Q: What does r2SCAN meta-GGA give for tetragonal PdTi₃ (#123) (remark: the magnetic order is undecided)?
A: The net magnetization is 0.8 Bohr magnetons per atom.

Q: What does HSE06 hybrid DFT give for Ba8Ti3Nb4O24 (P3m1)?
A: The net magnetization is 0.0 Bohr magnetons per atom.

Task: estimate the r2SCAN meta-GGA result for CaFe5As3 (P21/m).
Answer: net magnetization 0.4 Bohr magnetons per atom

Q: What does HSE06 hybrid DFT give for triclinic Ir₂Ti₆CoSr₇O₂₄ (#1) (remark: the magnetic order is undecided)?
A: The net magnetization is 0.0 Bohr magnetons per atom.

Q: What does r2SCAN meta-GGA give for orthorhombic Pd₃Se (#63)?
A: The net magnetization is 0.0 Bohr magnetons per atom.

Task: estimate the r2SCAN meta-GGA result for LaCrO3 (Pnma).
Answer: net magnetization 0.0 Bohr magnetons per atom

Q: What does r²SCAN+U give for triclinic RuTi₈Ga₇F₄₈ (#2) (remark: the magnetic order is undecided)?
A: The net magnetization is 0.1 Bohr magnetons per atom.

Task: estimate the r2SCAN meta-GGA result for tetragonal Zn₂Au₄Ce (#139) (remark: the magnetic order is undecided).
Answer: net magnetization 0.0 Bohr magnetons per atom

Task: estimate the r2SCAN meta-GGA result for K2CdO2 (Pbcn).
Answer: net magnetization 0.0 Bohr magnetons per atom

Task: estimate the r2SCAN meta-GGA result for hexagonal InMgY (#189).
Answer: net magnetization 0.0 Bohr magnetons per atom

Q: What does PBE0 give for triclinic Al₂₄CoB₇N₃₂ (#1) (remark: the magnetic order is undecided)?
A: The net magnetization is 0.1 Bohr magnetons per atom.

Task: estimate the r2SCAN meta-GGA result for monoclinic ZnMnSb (#11).
Answer: net magnetization 0.0 Bohr magnetons per atom